Simulation summary

- rhombohedral Cl1 F1 I1 Np1 [#160]: r2SCAN+rVV10 electron DOS mass mde 24 mₑ, electron effective density of states (Nc) at room temperature 2.9e+21 per cm³, spacing of the two lowest conduction bands in the spin channel of the CBM 0.00 eV, exchange splitting between the conduction band minima of the two spin channels 0.79 eV, hole DOS effective mass 41 mₑ, effective density of states at the valence band edge at room temperature 6.5e+21 per cm³
- triclinic C10H11NO4 [#2]: r2SCAN+rVV10 electron DOS mass mde 3.6 mₑ, electron effective density of states (Nc) at room temperature 1.7e+20 per cm³, energy separation to the next conduction band 0.35 eV, mh 4.9 mₑ, hole DOS effective mass 5.4 mₑ, effective density of states at the valence band edge at room temperature 3.2e+20 per cm³
- monoclinic rubidium yttrium mercury oxide (RbYHgO3) [#11]: r2SCAN meta-GGA electron DOS mass mde 1.0 mₑ, electron effective density of states (Nc) at room temperature 2.6e+19 per cm³, energy separation to the next conduction band 0.42 eV, mh 3.7 mₑ, hole DOS effective mass 6.4 mₑ, effective density of states at the valence band edge at room temperature 4e+20 per cm³
- rhombohedral calcium yttrium bismuth oxide (CaY2BiO6) [#146]: r2SCAN meta-GGA electron DOS mass mde 22 mₑ, electron effective density of states (Nc) at room temperature 2.6e+21 per cm³, spacing of the two lowest conduction bands in the spin channel of the CBM 3.78 eV, mh 33 mₑ, hole DOS effective mass 26 mₑ, effective density of states at the valence band edge at room temperature 3.2e+21 per cm³
- C11H12O5 [P-1]: r2SCAN+rVV10 electron DOS mass mde 6.4 mₑ, electron effective density of states (Nc) at room temperature 4.1e+20 per cm³, energy separation to the next conduction band 0.47 eV, mh 29 mₑ, hole DOS effective mass 15 mₑ, effective density of states at the valence band edge at room temperature 1.5e+21 per cm³
- calcium scandium germanate garnet: r2SCAN meta-GGA electron DOS mass mde 0.47 mₑ, electron effective density of states (Nc) at room temperature 8.2e+18 per cm³, energy separation to the next conduction band 1.07 eV, mh 3.7 mₑ, hole DOS effective mass 5.2 mₑ, effective density of states at the valence band edge at room temperature 3e+20 per cm³
- AgPu(SO4)2 [C2/m]: r2SCAN meta-GGA electron DOS mass mde 14 mₑ, electron effective density of states (Nc) at room temperature 1.3e+21 per cm³, spacing of the two lowest conduction bands in the spin channel of the CBM 0.01 eV, exchange splitting between the conduction band minima of the two spin channels 1.56 eV, hole DOS effective mass 32 mₑ, effective density of states at the valence band edge at room temperature 4.6e+21 per cm³
- cubic thallium vanadium selenide (Tl3VSe4) [#217]: r2SCAN+rVV10 electron DOS mass mde 6.0 mₑ, electron effective density of states (Nc) at room temperature 3.7e+20 per cm³, energy separation to the next conduction band 0.02 eV, mh 1.2 mₑ, hole DOS effective mass 5.3 mₑ, effective density of states at the valence band edge at room temperature 3.1e+20 per cm³
- rhombohedral sodium strontium tin oxide (Na2SrSn3O8) [#160]: r2SCAN meta-GGA electron DOS mass mde 0.35 mₑ, electron effective density of states (Nc) at room temperature 5.3e+18 per cm³, energy separation to the next conduction band 3.20 eV, mh 10 mₑ, hole DOS effective mass 20 mₑ, effective density of states at the valence band edge at room temperature 2.3e+21 per cm³
- triclinic C12H16N6O20Zn [#2]: r2SCAN+rVV10 electron DOS mass mde 6.4 mₑ, electron effective density of states (Nc) at room temperature 4.1e+20 per cm³, energy separation to the next conduction band 0.18 eV, mh 4.7 mₑ, hole DOS effective mass 9.1 mₑ, effective density of states at the valence band edge at room temperature 6.9e+20 per cm³
- RbFeSeS [Immm]: r2SCAN+rVV10 electron DOS mass mde 11 mₑ, electron effective density of states (Nc) at room temperature 9.6e+20 per cm³, spacing of the two lowest conduction bands in the spin channel of the CBM 0.00 eV, mh 1.2 mₑ, hole DOS effective mass 2.6 mₑ, effective density of states at the valence band edge at room temperature 1e+20 per cm³
- RbCaCuCl4 [P21/m]: r2SCAN+rVV10 electron DOS mass mde 0.45 mₑ, electron effective density of states (Nc) at room temperature 7.5e+18 per cm³, energy separation to the next conduction band 1.05 eV, mh 4.3 mₑ, hole DOS effective mass 7.0 mₑ, effective density of states at the valence band edge at room temperature 4.7e+20 per cm³
- orthorhombic Br3 Cs2 F1 Pb1 [#71]: r2SCAN+rVV10 electron DOS mass mde 1.4 mₑ, electron effective density of states (Nc) at room temperature 4.4e+19 per cm³, energy separation to the next conduction band 0.32 eV, mh 0.40 mₑ, hole DOS effective mass 1.1 mₑ, effective density of states at the valence band edge at room temperature 3.1e+19 per cm³
- tetragonal Bi1 Cr1 Ge1 O6 [#102]: r2SCAN+U electron DOS mass mde 0.33 mₑ, electron effective density of states (Nc) at room temperature 4.7e+18 per cm³, spacing of the two lowest conduction bands in the spin channel of the CBM 0.99 eV, mh 4.8 mₑ, hole DOS effective mass 6.1 mₑ, effective density of states at the valence band edge at room temperature 3.8e+20 per cm³
- trigonal calcium mercury uranium bromide (CaHgUBr6) [#163]: r2SCAN+rVV10 electron DOS mass mde 9.3 mₑ, electron effective density of states (Nc) at room temperature 7.2e+20 per cm³, spacing of the two lowest conduction bands in the spin channel of the CBM 0.00 eV, exchange splitting between the conduction band minima of the two spin channels 0.90 eV, mh 1.2 mₑ, hole DOS effective mass 0.70 mₑ
- cubic sodium thallium gallium fluoride (NaTl2GaF6) [#225]: r2SCAN meta-GGA electron DOS mass mde 1.2 mₑ, electron effective density of states (Nc) at room temperature 3.2e+19 per cm³, energy separation to the next conduction band 1.15 eV, mh 1.9 mₑ, hole DOS effective mass 11 mₑ, effective density of states at the valence band edge at room temperature 8.8e+20 per cm³